Computed values

orthorhombic PtCuF₄ [Immm] (uniaxially strained by -1.5% along [100]) was studied in HSE, where its density of states within about 0.2 eV of the Fermi level equals 0.154 states/eV per atom and its spin polarisation near the Fermi level equals -74.59 %.
monoclinic CoAg₃Cu₄ [P2/m] was studied in HSE, where its density of states within about 0.2 eV of the Fermi level equals 0.227 states/eV per atom, its spin polarisation near the Fermi level equals -8.99 % and its largest spin moment on one atom equals 2.007 μB.
Within r2SCAN-L, Ti2PtSe6 [C2/m] (at 3 GPa) is found to have a density of states within about 0.2 eV of the Fermi level of 0.136 states/eV per atom.
hexagonal Hf₆VSb₂ [P6̄2m] was studied in LAK, where its density of states within about 0.2 eV of the Fermi level equals 0.707 states/eV per atom.